| compound | space group | case | method | remark | result |
|---|---|---|---|---|---|
| TiAs₂O₆Cl₂ | P3̄, trigonal | - | r²SCAN+rVV10 | doubtful: it includes the strain energy of another functional's geometry | formation energy -1.77 eV/atom |
| Pt9CdIn2 | P-3m1 | - | rSCAN | doubtful: it includes the strain energy of another functional's geometry | energy of mixing from Pt3In and Pt3Cd in the Pm-3m structure 0.303 meV/atom |
| SrGeF | R3̄m, rhombohedral | - | DFT-HSE06 | - | volume 21.0 Å³/atom |
| Ga7P2Bi2Sb3 | R3m | - | DFT-r2SCAN | - | formation energy -0.17 eV/atom |
| B2Al4N5As | P3m1 | - | DFT-HSE06 | - | formation energy -0.78 eV/atom |
| YScAg | I4mm | - | AM05 | - | density of states within about 0.2 eV of the Fermi level 1.730 states/eV per atom; mean Fermi velocity 1.892 10⁵ m/s |
| TiPS | Immm, orthorhombic | - | DFT-r2SCAN | - | density 3.973 g/cm³; mean distance to the nearest neighbour 2.394 Å; lattice constant a 3.347 Å; lattice constant b 4.731 Å; lattice constant c 11.71 Å; mean distance from the S site to its 4 nearest neighbours 2.511 Å |
| wurtzite ZnTe | P63mc | - | WC | - | lowest optical phonon at the zone centre (negative if imaginary) 39.29 cm⁻¹ |
| Sc4RuCo | I422 | - | HSE03 | - | lowest optical phonon at the zone centre (negative if imaginary) 96.39 cm⁻¹ |
| Pt7Al | Fm-3m | on the lattice of Ir7Al | DFT-HSE06 | doubtful | density of states within about 0.2 eV of the Fermi level 0.814 states/eV per atom |
| CuRb₂F₅ | P4/mmm, tetragonal | - | DFT-HSE06 | not the ground state | bulk modulus 25 GPa |
| InSiP | R3m, rhombohedral | - | DFT-PBEsol | - | bulk modulus 72 GPa |
| MgCdSi2P4 | I-4 | - | DFT-PBEsol | - | bulk modulus 80 GPa |
| AlIrMnTa | F4̄3m, cubic | uniaxial strain ε = +1.5% along [111] | DFT (LDA) | - | calculated band gap 0.00 eV |
| CClN | Pmmn, orthorhombic | under 6 GPa | QSGW | - | calculated band gap 8.75 eV |
| AlGa₃InSb₅ | R3m, rhombohedral | - | DFT-HSE06 | - | calculated band gap 0.47 eV |